With r2SCAN, we obtain for Nb₃Sc₂Si₄ in P2₁/c, No. 14 an average interband contribution to Im(ε) in the 800–2500 nm range of 32.